Calculated properties

Q: What does r²SCAN give for the (001) surface of PrIrGe2 [Immm]?
A: The ΔE_C* (r2SCAN) is 2.41 eV.